crystal  case  theory  remark  core-level Ni 2p3/2 binding-energy shift (relative to the substrate's own line) [eV]
adsorbate-free Ni(111)  surface Ni atom (bonded to 9 Ni, and to Cl of the adsorbate; level with the adsorbate-free surface's top heavy atom; one of 3 alike) beside reacted MoO2Cl2 (split into ClMoO2 (on Ni) and Cl (on Ni)), adsorbed at a surface density of 1.20 × 10¹⁴ per cm²  PBEsol ΔSCF on r2SCAN+rVV10 geometries  its lab check passed, but had no case like this; other products may be lower; about the mean of a spin-split line  -0.24
bare NiSi(010), in the setting Pnma, whose b is the shortest axis  surface Ni atom (bonded to 4 Si, and to Cl of the adsorbate; 0.2 Å above the adsorbate-free surface's top heavy atom) beside intact adsorbed GaCl3, coverage 0.89 per nm²  RPBE ΔSCF on r2SCAN+rVV10 geometries  its lab check passed, but had no case like this; the thin slab distorts; the surface is metastable, as it has a lower form; partly dissociated, with a bond stretched by over 18%; at best metastable, as a reacted form is lower  -0.81